compound  space group  case  functional  result
CdIn  P4/mmm  -  r2SCAN+rVV10  calculated electronic band gap 0.0 eV
rhombohedral CaSn3S4  R3, rhombohedral  -  r2SCANh  total (electronic + ionic) dielectric constant 24
MgHfAgB3  P-3m1  -  DFT-r2SCAN  shear modulus 98 GPa; modulus of elasticity 239 GPa
tetragonal Al2TeSe4  I4/m, tetragonal  -  r2SCAN+rVV10  shear modulus 25 GPa; modulus of elasticity 57 GPa
YScAl6  P4/mmm  spin-orbit: if heavy  phonons alone in r2SCAN, at 300 K  electron-phonon resistivity ρe-ph at T = 300 K 7.73 μΩ cm; conduction-electron mean free path at 300 K calculated with r2SCAN plus any correction for spin-orbit interaction 19.2 nm
La2Co3Al9  Cmcm  -  DFT-r2SCAN  formation energy from the elements -0.4 eV atom⁻¹
(110)-oriented monoclinic OsGe2 surface  C2/m, monoclinic  -  DFT-r2SCAN  work function 4.8 eV
cubic Lu3Au3Sb4  I-43d, cubic  temperature: 600, bands: hse06, carriers: holes, doping: 19  perturbation theory (r2SCAN)  optical dielectric constant (AMSET input) 23.4
tetragonal GaAl4Sb4As  I-4, tetragonal  -  DFT-r2SCAN  volumetric mass density 4.40 g/cc; ΔE vs. competing phases 13 meV/atom; E_coh 3.35 eV atom⁻¹
hexagonal RbBeP  P6_3/mmc, hexagonal  -  DFT-HSE06  calculated electronic band gap 1.5 eV
monoclinic Tl2CuCdScTe4  Cm, monoclinic  -  DFT-r2SCAN  formation energy from the elements -0.7 eV atom⁻¹
hexagonal LaCu2Al3  P6/mmm, hexagonal  -  phonons alone in r2SCAN, at 300 K  electron MFP at 300 K from r²SCAN 11.8 nm
monoclinic Si13F42  Pm, monoclinic  -  r2SCAN with independent particles and HSE06's gap  Abbe number (νd) 8.8; variation of the optical absorption onset with polarisation 4.52 eV; high-frequency dielectric constant ε∞ in the independent-particle approximation 1.79; theoretical maximum solar cell efficiency for a film 500 nm thick 3.2 %; α(589 nm) 0.00 per μm
O3-NaRhO2  -  temperature: 600, bands: hse06, doping: 21  Boltzmann transport with scattering in proportion to the density of states (r2SCAN's bands fitted to HSE06's, with spin-orbit coupling)  thermoelectric power for 10²¹ electrons/cm³ at 600 K assuming a relaxation time inversely proportional to the density of states -100 uV/K; S (p-type, 10²¹ cm⁻³, 600 K, 1/τ ∝ DOS) 259 uV/K
rhombohedral Sr3LaBi3  R3c, rhombohedral  temperature: 300  Boltzmann equation in r2SCAN+rVV10  average lattice thermal conductivity at 300 K from the Boltzmann transport equation with r2SCAN 1.29 W m-1 K-1; lowest principal lattice thermal conductivity at 300 K from the phonon Boltzmann equation with r2SCAN force constants 1.21 W m-1 K-1; lattice thermal conductivity anisotropy ratio κ_max/κ_min at 300 K (BTE, r2SCAN) 1.21; average frequency-normalised phonon linewidth at 300 K (Boltzmann transport, r2SCAN) 1.55 %; off-diagonal share of the lattice thermal conductivity at 300 K from r2SCAN Boltzmann transport 11.29 %
(01-11)-oriented trigonal Zn4Zr3TiN8 surface  P3m1, trigonal  -  DFT-r2SCAN  surface energy 1.4 J m-2
6H-Ba3Cr2MoO9  -  -  r2SCAN+U  formation energy from the elements -2.7 eV atom⁻¹
(120)-oriented orthorhombic GdNbO3 surface  Pca2_1, orthorhombic  -  DFT-r2SCAN  ionization energy 2.9 eV
tetragonal Lu5CN4  P4/nmm, tetragonal  -  DFT-r2SCAN  volumetric mass density 11.59 g/cc; ΔE vs. competing phases 66 meV/atom; E_coh 6.53 eV atom⁻¹; total DOS at the Fermi energy 0.27 per eV per atom
orthorhombic CdGeSe3  C222, orthorhombic  -  r2SCAN+rVV10  bulk modulus B 33 GPa
La2LuYTi4O10S4  Amm2  (001) surface  DFT-r2SCAN  surface energy 0.3 J m-2
HfNb3S8  P2/m  -  DFT-r2SCAN  intermediate-to-maximum principal plasma frequency ratio 0.41; integrated solar absorptance A_sol of an optically flat surface 59 %; plasmonic FOM (−Re ε/Im ε) at 1064 nm 0.00; 1064 nm reflectivity 49 %; absolute reflectance anisotropy between polarizations at 1064 nm 37 points
tetragonal Ag2MgGeSe4  I-42m, tetragonal  temperature: 900, bands: hse06, carriers: holes, doping: 19  AMSET without the carriers' screening of phonons (r2SCAN's bands fitted to HSE06's, with spin-orbit coupling)  hole mobility at 900 K (AMSET) 6 cm2/V·s; second-best-axis μp at 900 K computed with AMSET 6 cm2/V·s; POP share of the total hole scattering rate at 900 K (pure crystal) 90 %; polar optical phonon scattering rate of holes in the pure crystal at 900 K 224.2 per ps; hole drift mobility μ computed using AMSET at a carrier density of 10¹⁹ cm⁻³ and 900 K 5 cm2/V·s; σ (p = 10¹⁹ cm⁻³, 900 K, AMSET) 8 S/cm
(111)-oriented cubic PaOs3B surface  Pm-3m, cubic  -  r2SCAN+rVV10  work function 4.8 eV